Simulation summary

With MACE-MPA-0 (machine-learned potential), we obtain for Ir₄CoCu₄Al₇ (Cmm2, No. 35) (-2.25% biaxial strain in the (100) plane) an E_strained − E_unstrained of 14.83 meV atom⁻¹ and a half-trace of the in-plane stress tensor (compression negative) of -8.020 GPa.
Calculations on zinc-blende ZnS (F-43m) (+3% biaxial strain in the (001) plane) with PBE yield an E_strained − E_unstrained of 9.569 meV atom⁻¹ and a half-trace of the in-plane stress tensor (compression negative) of 2.444 GPa.
With PET-OMAD-S (machine-learned potential), we obtain for Rb₂NaAgTi₂O₆ (C2, No. 5) (+2.25% shear strain between [001] and [010]) an E_strained − E_unstrained of 0.251 meV atom⁻¹ and a τ_shear of 0.509 GPa.
Calculations on WSe3 (P-421m) (+0.8% biaxial strain in the (001) plane) with PBE+D3(BJ) yield an E_strained − E_unstrained of 0.178 meV atom⁻¹ and a half-trace of the in-plane stress tensor (compression negative) of 0.143 GPa.
Calculations on brookite TiO₂ (-3% uniaxial strain along [010]) with PET-OMAD-S+D3(BJ) (machine-learned potential) yield an E_strained − E_unstrained of 4.328 meV atom⁻¹ and a uniaxial stress σ (positive in tension) of -4.154 GPa.
Calculations on Na₂O (Pnma, No. 62) (+1% uniaxial strain along [100]) with PBE yield an E_strained − E_unstrained of 0.304 meV atom⁻¹ and a uniaxial stress σ (positive in tension) of 0.765 GPa.
With GFN1-xTB (tight binding), we obtain for In2PAs (P-4m2) (+3% biaxial strain in the (001) plane) an E_strained − E_unstrained of 8.878 meV atom⁻¹ and a half-trace of the in-plane stress tensor (compression negative) of 1.747 GPa.
With GFN1-xTB (tight binding), we obtain for B₅AlN₆ (R3, No. 146) (+1% uniaxial strain along [0001]) an E_strained − E_unstrained of 1.332 meV atom⁻¹ and a uniaxial stress σ (positive in tension) of 6.244 GPa.
Calculations on RuCo₂NiSi₈ (C2/m, No. 12) (+1% biaxial strain in the (010) plane) with PBE yield an E_strained − E_unstrained of 1.865 meV atom⁻¹ and a half-trace of the in-plane stress tensor (compression negative) of 2.076 GPa.
Calculations on HfTiO4 (C2/m) (+4.5% biaxial strain in the (001) plane) with PBEsol yield an E_strained − E_unstrained of 53.18 meV atom⁻¹ and a half-trace of the in-plane stress tensor (compression negative) of 13.20 GPa.
Calculations on γ-Li₃PO₄ (-3% biaxial strain in the (001) plane) with MACE-MPA-0 (machine-learned potential) yield an E_strained − E_unstrained of 9.236 meV atom⁻¹ and a half-trace of the in-plane stress tensor (compression negative) of -5.037 GPa.
With PET-OMat-S (machine-learned potential), we obtain for ordered AlP₀.₃₇₅As₀.₆₂₅ (Pm, No. 6) (-3.6% uniaxial strain along [001], other dimensions held) an E_strained − E_unstrained of 13.56 meV atom⁻¹ and a uniaxial stress σ (positive in tension) of -5.427 GPa.